DFT results

cubic BaZrO3 (Pm-3m) by GGA-PBE (remark: doubtful) -> static dielectric constant 65.3 [experiment: static permittivity 43 (ceramic, at 1 MHz)]
ordered Hf₀.₅Ti₀.₅N (R3m) by PET-MAD-S 1.6 (machine-learned potential) -> elastic constant C44 72.34 GPa, Poisson's ratio (Hill average) 0.320, longitudinal speed of sound in a polycrystal 6.040 km/s, transverse speed of sound in a polycrystal 3.111 km/s, elastic Debye temperature 437.6 K
Si₈Ge₇C (F-43m), +1% (001) biaxial strain by DFT-LDA -> density of states within about 0.4 eV of the Fermi level 0.081 states/eV per atom, energy relative to the unstrained cell 1.959 meV/atom, mean in-plane stress, positive in tension 1.632 GPa
ordered AgTa₀.₅Nb₀.₅O₃ (C2) by r2SCAN meta-GGA -> mean distance from the Ag site to its 4 nearest neighbours 2.573 Å
MnCrPAs (P3m1) by GGA-PBEsol -> lattice constant a 3.418 Å, lattice constant c 5.406 Å, density 6.460 g/cm³, mean distance to the nearest neighbour 2.366 Å
PdCoFe₂B₂ (Pma2) by GGA-PBEsol -> magnetic moment 0.82 μB/atom
Sn₂MgO₃, two-dimensional crystal, ε = +4% along the shortest lattice translation, zero transverse strain by r2SCAN meta-GGA -> electron affinity 2.38 eV
ordered AlTe₀.₂₅Se₀.₅S₀.₂₅ (P3m1) by PET-MAD-S 1.6+D3(BJ) (machine-learned potential) -> formation energy -0.73 eV/atom
anatase (TiO₂), +1.5% (001) biaxial strain by r2SCAN meta-GGA -> energy relative to the unstrained cell 4.834 meV/atom, mean in-plane stress, positive in tension 4.563 GPa
SbBr₃ (C2/m), uniaxial strain ∥ [100]: -2.4%, transverse dimensions constant by HSE06@PBE -> computed smallest direct gap 2.832 eV
ordered Sn₀.₂₅Si₀.₂₅Ge₀.₅ (I-42d), -1% (001) biaxial strain by GFN1-xTB (tight binding) -> energy relative to the unstrained cell 1.575 meV/atom, mean in-plane stress, positive in tension -1.013 GPa
AlGa₂N₃ (P6₃mc) by SevenNet-0 (machine-learned potential) -> bulk modulus 187 GPa